Calculated properties

## YSc₂GaN (space group P4/mmm)
SevenNet-l3i5 (machine-learned potential) results
modulus of rigidity (Hill average): 51.53 GPa
polycrystalline Young's modulus (Hill): 131.6 GPa
elastic stiffness coefficient c11: 191.0 GPa
elastic stiffness coefficient c12: 61.87 GPa
elastic stiffness coefficient c13: 49.46 GPa
elastic stiffness coefficient c33: 183.9 GPa

## CsLi2P (space group R-3m)
r²SCAN results
enthalpy of formation: -0.7 eV per atom

## MoVS₃Te (space group P3m1)
LDA results
enthalpy of formation: -1.0 eV per atom

## TaVSe₅ (space group P1̄)
PET-MAD-S 1.6 (machine-learned potential) results
bulk elastic modulus: 50 GPa

## GaB₂NAs₂ (space group P3m1)
PET-OMAD-S (machine-learned potential) results
V/N: 13 Å3/atom

## K₃Nb₂BiO₉ (space group P3̄m1)
MACE-MPA-0 (machine-learned potential) results
enthalpy of formation: -2.1 eV per atom

## Zr2PtIrSi2 (space group Pmn21)
LDA results
V/N: 16 Å3/atom

## Cd₄HgSeTe₄ (space group R3m)
r²SCAN results
electron effective mass m*: 0.05 m0

## CoMoCu (space group P4/nmm), on the lattice of TiMoCu
HSE06 results
remark: without LO-TO splitting
highest optical phonon frequency at Γ: 233 cm^-1

## HgCu₃S₃Te (space group R3m)
HSE06 results
remark: doubtful: it includes the strain energy of another functional's geometry
enthalpy of formation: -0.1 eV per atom

## Ga₂PSb (space group R3m)
r²SCAN results
softest optical mode frequency at q = 0 (negative if unstable): 60.86 cm^-1
mean phonon thermal conductivity κ_ph at a temperature of 300 K: 24.83 W m⁻¹ K⁻¹
basal-plane (⊥ c) lattice thermal conductivity at T = 300 K: 25.83 W m⁻¹ K⁻¹
lattice thermal conductivity parallel to c (300 K): 22.81 W m⁻¹ K⁻¹
Tr(κ_L)/3 at 300 K with zero isotopic mass variance: 25.58 W m⁻¹ K⁻¹

## MgZr2Rh (space group P4mm), +1.5% uniaxial strain along [110]
HSE06 results
electronic density of states near the Fermi level (within about 0.2 eV): 0.378 states/eV per atom
average Fermi velocity: 4.904 10⁵ m/s
E(ε) − E(0): 1.909 meV atom⁻¹
longitudinal stress in uniaxial tension (+) or compression (−): 1.951 GPa

## AuCuIn₄ (space group I422)
PET-OMat-S (machine-learned potential) results
remark: without LO-TO splitting
highest optical phonon frequency at Γ: 155 cm^-1

## MgHgZn2S4 (space group P3m1)
PBEsol results
bulk elastic modulus: 66 GPa

## CaScCu₂Si₂ (space group P3̄m1), using the CaScCu₂Ge₂ cell parameters
r²SCAN results
electronic density of states near the Fermi level (within about 0.2 eV): 0.376 states/eV per atom

## NbTi₅C₆ (space group P3̄m1), +3% strain along the [0001] axis, no transverse cell relaxation
HSE06 results
computed band gap: 0.0 eV

## Rb₂YbCl₄ (space group I4/mmm)
HSE06 results
enthalpy of formation: -2.3 eV per atom

## pyrochlore lutetium dititanate (space group Fd3̄m), under 4.5 GPa
HSE06+BSE results
RI at 589 nm (incl. excitons): 2.426

## YCoGa₂ (space group Cmcm)
LDA results
electronic density of states near the Fermi level (within about 0.2 eV): 0.818 states/eV per atom

## Hf₂MnRh (space group P4/mmm), uniaxially strained by +1.6% along [110]
r²SCAN results
V/N: 16 Å3/atom

## Li₂TlI₃ (space group P4̄m2), under 1 GPa
LDA results
computed band gap: 2.4 eV

## CrCu₃As₂ (space group P4̄m2)
PET-OMat-S (machine-learned potential) results
bulk elastic modulus: 105 GPa

## Cs2Cd2SnTe4 (space group C2/m), -2% uniaxial strain along [100]
HISS results
computed direct gap E_g,dir: 2.205 eV

## beryllium monoxide (space group P4₂/mnm), biaxially strained by -1.2% in the (100) plane
r²SCAN results
cell parameter along the c axis: 2.653 angstrom
ρ: 2.954 g/cm3
mean nearest-neighbour distance: 1.603 angstrom
shortest O–X distance (X in the first shell): 1.603 angstrom
maximum distance from O to its first-shell neighbors: 1.673 angstrom
strain perpendicular to the (100) plane: 0.872 %
measured: unstrained BeO (beta, tetragonal, P42/mnm): density 2.69 g/cm³; unstrained BeO (tetragonal, rutile-like, P42/mnm): c = 2.74 Å (high-temperature phase, above 2050-2150 C)